First-principles data

According to BEEF-vdW, tetragonal platinum aluminum silicide PtAl₄Si (P4/mmm, #123) has a mean atomic volume of 17.7 Å³/atom.
According to HSE06, Li3AcAs2 (P-3m1) has a mean atomic volume of 20.3 Å³/atom.